transition-state theory on optB88-vdW//r2SCAN+rVV10 run on amorphous SiO2 film surface with an areal OH density of 4.1/nm², AlCl3 adsorbed on a full inhibitor layer of (dimethylamino)trimethylsilane (bound by SiMe3(NMe2) + H* → SiC3H9* + C2H7N; 2.8 per nm²), less one molecule per cell,, slab cell with a surface area of 1.45 nm² (remark: not checked against measurements; one patch of a glass that a learned potential made; the slab has a lower form; with estimated vibrations) finished: activation energy of non-dissociative desorption at 250 °C (Arrhenius) = 1.51 eV, common logarithm of k_des in s⁻¹ for the molecularly adsorbed species leaving intact at 150 °C = 0.2, common logarithm of k_des in s⁻¹ for the molecularly adsorbed species leaving intact at 250 °C = 3.6, common logarithm of k_des in s⁻¹ for the molecularly adsorbed species leaving intact at 350 °C = 5.9